triclinic Ag$_{2}$As$_{2}$HgMgS$_{6}$ (No. 1), +1.5% uniaxial strain along [100], other dimensions held by HSE06+D3(BJ) → theoretical band-gap energy 2.4 eV
trigonal AlAsBN (No. 156) by rev-vdW-DF2 (remark: without LO-TO splitting) → ω$_{max}$(Γ) 1067 cm^-1
CuPt-ordered In$_{0.5}$Ga$_{0.5}$P by MACE-MPA-0+D3(BJ) (machine-learned potential) → lowest Γ-point phonon frequency excluding acoustic modes (imaginary reported as negative) 65.68 cm^-1
tetragonal ordered Hf$_{0.5}$Zr$_{0.5}$O$_{2}$ (No. 88), +0.8% uniaxial strain along [001] by DFT-PBE → length of lattice vector a 5.104 Å, lattice parameter c 10.60 Å, theoretical density 8.023 g/cc, nearest-neighbor distance averaged over all atoms 2.071 Å, d$_{min}$(O–first shell) 2.071 Å, maximum first-shell bond length around oxygen 2.075 Å
tetragonal GeSb$_{8}$Si$_{3}$Zn$_{4}$ (No. 81) by MACE-MPA-0+D3(BJ) (machine-learned potential) → arithmetic mean of the Voigt and Reuss shear moduli 17.86 GPa, Hill Young's modulus E$_{H}$ 48.59 GPa, C$_{11}$ 71.02 GPa, C$_{12}$ 52.60 GPa, C$_{13}$ 51.32 GPa, C$_{33}$ 69.09 GPa
trigonal AsBrCd$_{2}$ (No. 156) by DFT-PBEsol → volume 31 Å3/atom
Cu2PbSnTe5 (P3m1) by DFT-r2SCAN (remark: doubtful: it includes the strain energy of another functional's geometry) → heat of formation -0.1 eV per atom
TiTaCoAl3 (Amm2), +0.75% biaxial strain in the (010) plane by DFT-r2SCAN → maximum first-shell bond length around tantalum 3.004 Å, strain component in the direction normal to (010) -0.717 %
Na2ClBr (P4/mmm) by DFT (LDA) → volume 21 Å3/atom
beta-trisilicon tetranitride (No. 176), +1.5% shear strain between [11-20] and [1-100] by DFT-PBE → theoretical band-gap energy 4.2 eV; vs experimental value: unstrained Si3N4 (amorphous): band gap 5.0 eV (298 K)
monoclinic LuNi$_{2}$O$_{4}$ (No. 12) by DFT-r2SCAN → net spin moment 0.5 Bohr magnetons per atom
rhombohedral ordered Sn$_{0.25}$Si$_{0.75}$ (No. 160), -1.5% uniaxial strain along [0001] by DFT-PBE → strain energy 2.382 meV/atom, applied uniaxial stress (σ > 0 for tension) -2.108 GPa
rhombohedral AlBN$_{2}$ (No. 160) by HSE06@PBE → theoretical band-gap energy 4.5 eV
titanium disulphide, 2D slab by PET-OMat-S (machine-learned potential) → heat of formation -1.3 eV per atom
rhombohedral FeMnO$_{6}$Sc$_{2}$ (No. 146) by PET-OMat-S (machine-learned potential) (remark: not the ground state) → volume 11 Å3/atom
fluorite-type lutetium dihydride by DFT-PBEsol → density of electronic states g(E) within roughly 0.2 eV on either side of the Fermi level 0.192 states/eV per atom, ⟨v$_{F}$⟩ 7.195 10⁵ m/s
HSnPO3, sheet by DFT-PBEsol → electron affinity 2.0 eV
K3Bi2 (C2/c) by PET-OMAD-S (machine-learned potential) → volume 40 Å3/atom
tetragonal HfO$_{6}$RuSn$_{2}$ (No. 123) by MACE-MPA-0 (machine-learned potential) (remark: without LO-TO splitting) → ω$_{max}$(Γ) 701 cm^-1
trigonal CGe$_{3}$ (No. 156) by DFT-PBEsol → density of electronic states g(E) within roughly 0.2 eV on either side of the Fermi level 0.159 states/eV per atom
antiperovskite CFe$_{3}$Ga, no spin by DFT-r2SCAN → volume 10 Å3/atom
hcp Hf (P63/mmc) by DFT-PBE → density of electronic states g(E) within roughly 0.2 eV on either side of the Fermi level 0.794 states/eV per atom, ⟨v$_{F}$⟩ 3.986 10⁵ m/s, arithmetic mean of the Voigt and Reuss shear moduli 55.73 GPa, Hill Young's modulus E$_{H}$ 142.8 GPa, C$_{11}$ 181.7 GPa, C$_{12}$ 72.37 GPa; vs experimental value: shear modulus 55.8 GPa (polycrystal, 293 K), Young's modulus 138 GPa (hcp), C11 181.1 GPa (single crystal, 298 K), C12 77 GPa (hexagonal, single crystal, 298 K)
cubic GeNi$_{2}$Zn$_{3}$ (No. 227) by DFT-PBE → volume 13 Å3/atom
CaEu2Zn8 (Immm) by PBE+U → heat of formation -0.2 eV per atom
rhombohedral ordered Sn$_{0.2}$Ge$_{0.2}$Si$_{0.6}$ (No. 160), +2% biaxial strain in the (0001) plane by GFN1-xTB (tight binding) → strain energy 6.609 meV/atom, mean biaxial stress (tension positive) 2.231 GPa
trigonal C$_{5}$GeSi$_{6}$ (No. 157), +2% biaxial strain in the (0001) plane, other dimensions held by DFT-PBE → conduction-band effective mass 0.33 m_e
tetragonal Al$_{3}$IrNiRu (No. 99) by DFT-PBEsol → theoretical band-gap energy 0.0 eV
PdNiAg2Sn4 (P-3m1) by SevenNet-l3i5 (machine-learned potential) → arithmetic mean of the Voigt and Reuss shear moduli 16.28 GPa, Hill Young's modulus E$_{H}$ 45.36 GPa, C$_{11}$ 86.88 GPa, C$_{12}$ 69.26 GPa, C$_{13}$ 53.79 GPa, C$_{33}$ 108.7 GPa
CdSnO2 (P4mm) by rev-vdW-DF2 → conduction-band effective mass 0.38 m_e
monoclinic ordered Si$_{0.5}$Ge$_{2.5}$N$_{4}$ (No. 6), +0.75% shear strain between [010] and [001] by GLLB-SC → conduction-band effective mass 0.29 m_e
Sr3ScVO6 (C2/c) by DFT-r2SCAN → largest atomic spin magnetic moment 1.730 μ_B
Ga2ScAlO6 (P4/mmm) by SevenNet-0 (machine-learned potential) → lowest Γ-point phonon frequency excluding acoustic modes (imaginary reported as negative) -286.6 cm^-1